Simulation summary

With rev-vdW-DF2, we obtain for the transition state for diffusion of B into the Si-terminated MnP-type RhSi(011) surface (axes b < a < c, 1.3 B atoms/nm², between its most stable site up to 2.15 Å deep and that 2.15 to 4.3 Å deep) a B local-mode frequency, lower of two normal to the migration path, host frozen of 503 1/cm and a B vibrational frequency (higher of two transverse modes, frozen lattice) of 730 1/cm.